Simulation summary

formula, system, method, remark, Si–N bond length of the newly formed bond in the product [Å]
non-crystalline Si3N4 with 4.3 surface NH2 and 4.3 surface NH per square nanometer, "reaction N-H* + Si2Cl6 → N-SiCl3* + SiHCl3, 1.16 nm² of surface per supercell", r2SCAN+rVV10, its edge-sharing tetrahedra may be unusually reactive; one patch of a glass that a learned potential made; the slab has a lower form, 1.68